Fe2NiB [I-4], +1.5% biaxial strain in the (001) plane; GGA-PBEsol; strain perpendicular to the (001) plane: -0.976 %
NbZrCrN3 [I4mm], -1% biaxial strain in the (001) plane; GGA-PBE; strain perpendicular to the (001) plane: 0.742 %
tetragonal Sr3NbTi2O9 [P4/mmm, No. 123], -3% biaxial strain in the (001) plane; GGA-PBE; strain perpendicular to the (001) plane: 1.966 %
Mo2N [I41/amd], +3.6% biaxial strain in the (001) plane; GGA-PBEsol; strain perpendicular to the (001) plane: -3.532 %
TiTa2Nb2Ru5 [P4/mmm], -1.5% biaxial strain in the (001) plane; r2SCAN meta-GGA; strain perpendicular to the (001) plane: 1.452 %
tetragonal BaPbHf2O6 [P4/mmm, No. 123], -2.4% biaxial strain in the (001) plane; r2SCAN meta-GGA; strain perpendicular to the (001) plane: 1.377 %
tetragonal Fe6CoNi5 [P4/mmm, No. 123], +1% biaxial strain in the (001) plane; GGA-PBEsol; strain perpendicular to the (001) plane: -1.155 %
Pb2ZrTiO6 [P4mm], +0.8% biaxial strain in the (001) plane; GGA-PBEsol; strain perpendicular to the (001) plane: -1.236 %
tetragonal Pb2HfTaO6 [P4/mmm, No. 123], +1% biaxial strain in the (001) plane; GGA-PBEsol; strain perpendicular to the (001) plane: -0.557 %
tetragonal Fe5Co4Ni [P4/mmm, No. 123], +1% biaxial strain in the (001) plane; GGA-PBEsol; strain perpendicular to the (001) plane: -1.309 %
tetragonal ZnLa4HgSe8 [I-4, No. 82], +2% biaxial strain in the (001) plane; GGA-PBE; strain perpendicular to the (001) plane: -1.966 %
tetragonal ordered Cd0.5Zn0.5Te [P-4m2, No. 115], -1% biaxial strain in the (001) plane; GGA-PBE; strain perpendicular to the (001) plane: 1.161 %